First-principles data

formula & space group & theory & average electron effective mass [mₑ] \\
\hline
Al$_4$GaAsSb$_4$ & Cm & GGA-PBEsol & 0.21 \\